{"formula": "Y₂HfNbN₄", "sg": "P2/m, monoclinic", "xc": "DFT-r2SCAN", "B_0 [GPa]": 230}